Computed values

crystal & space group & theory & result \\
\hline
AcH2 & Fm-3m & r²SCAN & second-order elastic constant C11 82.0 GPa; second-order elastic constant C12 43.8 GPa; second-order elastic constant C44 47.4 GPa \\
Li8Nb7O24Ta & #146 & r²SCAN & second-order elastic constant C15 0.2 GPa \\
F6VY & #225 & r2SCAN+U & second-order elastic constant C11 239 GPa; second-order elastic constant C12 19.8 GPa; second-order elastic constant C44 14.9 GPa \\
Ca2HfNbAs4 & P2/m & r²SCAN & second-order elastic constant C44 68.9 GPa; second-order elastic constant C55 69.4 GPa; second-order elastic constant C66 55.6 GPa; second-order elastic constant C15 -24.6 GPa; second-order elastic constant C25 24.8 GPa; second-order elastic constant C35 0.5 GPa \\
Y5Zn4Zr & #123 & r²SCAN & second-order elastic constant C11 91.4 GPa; second-order elastic constant C12 46.1 GPa; second-order elastic constant C13 49.6 GPa; second-order elastic constant C33 85.0 GPa; second-order elastic constant C44 46.7 GPa; second-order elastic constant C66 43.7 GPa \\
F3Sn & #225 & r²SCAN & second-order elastic constant C11 127 GPa; second-order elastic constant C12 18.6 GPa; second-order elastic constant C44 4.2 GPa \\
Yb4Ru7Sb6 & Im-3m & r²SCAN & second-order elastic constant C11 250 GPa; second-order elastic constant C12 78.3 GPa; second-order elastic constant C44 79.8 GPa \\
Al3PdSr2 & #166 & r²SCAN & second-order elastic constant C11 111 GPa; second-order elastic constant C12 32.9 GPa; second-order elastic constant C13 36.9 GPa; second-order elastic constant C33 111 GPa; second-order elastic constant C44 38.8 GPa; second-order elastic constant C14 2.4 GPa \\